First-principles data

5-layer stack of MoS2 in AbA BcB CaC BcB CbC stacking, sites lettered from the bottom, anions in capitals; optB86b-vdW (remark: not checked against measurements); a (constrained to the monolayer lattice constant a_ML) 3.161 Å; per-interface interlayer cohesive energy 25.26 meV Å⁻²; potential step ΔV (upper minus lower vacuum) -59.7 mV; 2D electric polarization along the upward surface normal -0.529 pC/m
three-layer WSe2/MoSe2/WSe2 van der Waals heterostructure with the bottom-to-top stacking sequence AbA BaB AbA, sites lettered from the bottom, anions in capitals, strained to a common lattice; optB86b-vdW (remark: not checked against measurements); in-plane lattice parameter a 3.295 Å; per-interface interlayer cohesive energy 25.38 meV Å⁻²; potential step ΔV (upper minus lower vacuum) 0.0 mV; 2D electric polarization along the upward surface normal 0.000 pC/m
a 5-layer stack of WSe2 in AbA BcB CbC BaB AcA stacking, sites lettered from the bottom, anions in capitals; r2SCAN+rVV10; a (constrained to the monolayer lattice constant a_ML) 3.303 Å
WS2 with 4 layers in the bottom-to-top sequence AbA, CaC, AcA, CbC, sites lettered from the bottom, anions in capitals; optB86b-vdW (remark: not checked against measurements); a (constrained to the monolayer lattice constant a_ML) 3.168 Å; per-interface interlayer cohesive energy 25.15 meV Å⁻²; potential step ΔV (upper minus lower vacuum) 0.0 mV; 2D electric polarization along the upward surface normal 0.000 pC/m
4-layer stack of BN in Ab Ca Bc Cb stacking, sites lettered from the bottom, anions in capitals; DFT-LDA (remark: not checked against measurements); a (constrained to the monolayer lattice constant a_ML) 2.489 Å; potential step ΔV (upper minus lower vacuum) -298.7 mV; 2D electric polarization along the upward surface normal -2.645 pC/m
an α-In2Se3-type monolayer of Ga2Se3, at +4% biaxial strain, relaxed from a polar start, fourfold metal below and sixfold above; DFT-LDA (remark: not checked against measurements); in-plane lattice parameter a 3.885 Å; geometric thickness (between the outermost planes of atomic centers) 6.11 Å; height of the middle anion above the metals' mean 0.397 Å; 2D electric polarization along the upward surface normal -9.820 pC/m; ΔV (vacuum above minus vacuum below) -1.109 V; mean in-plane 2D stress (positive if tensile) 4.41 N/m
a bilayer of α-In2Se3 (fourfold side down) on α-In2Se3 (fourfold side up) sliding from AcBbA BcCaB to AcBbA CaAbC stacking, at +2% biaxial strain, sites lettered from the bottom, anions in capitals; optB86b-vdW (remark: not checked against measurements; a layer's own planes slip at some shifts, so it may keep its form only by symmetry); in-plane lattice parameter a constrained to the monolayer value with the stated strain applied 4.128 Å; change in the electrostatic potential discontinuity, top-side minus bottom-side vacuum -0.7 mV; 2D switchable OOP polarization (half the absolute change in dipole moment per area) 0.003 pC/m